crystal & symmetry & system & functional & remark & enthalpy referenced to the fluorite-type polymorph [meV atom⁻¹] \\
\hline
calcium fluoride CaF2 & P4_2/mnm & at 2.5 GPa & WC & doubtful: it includes the strain energy of another functional's geometry & 97.50 \\